DFT results

According to the learned potential PET-MAD, at its own relaxed structure and not DFT's, Zn₂Ge in F-43m, No. 216 has a volume V after geometry optimisation with a machine-learned force field of 17.32 A^3/atom, a ML-potential energy of formation for structures optimised with the same potential of 0.119 eV per atom and a machine-learned force field energy above the hull of competing phases at MLFF-optimised geometries of 119 meV atom⁻¹.

According to the learned potential PET-MAD, at its own relaxed structure and not DFT's, tantalum diarsenide (TaAs₂) in P4/nmm, No. 129 has a volume V after geometry optimisation with a machine-learned force field of 17.69 A^3/atom, a ML-potential energy of formation for structures optimised with the same potential of -0.292 eV per atom and a machine-learned force field energy above the hull of competing phases at MLFF-optimised geometries of 233 meV atom⁻¹.